Computed values

Rb2Pb2Te2Se in C2/m
functional: r²SCAN+rVV10
electric field gradient V_zz at Te: 14.0 ×10²¹ V/m²
EFG asymmetry (Te): 0.35
electric field gradient V_zz at Se: 19.4 ×10²¹ V/m²
EFG asymmetry (Se): 0.32

CoBe2Br6 in C2/c
functional: r²SCAN+U+rVV10
electric field gradient V_zz at Be: 0.07 ×10²¹ V/m²
EFG asymmetry (Be): 0.41
magnitude of the Be quadrupole coupling constant: 0.089 MHz
highest NQR transition frequency for Be: 0.046 MHz
electric field gradient V_zz at Co: 2.13 ×10²¹ V/m²
EFG asymmetry (Co): 0.36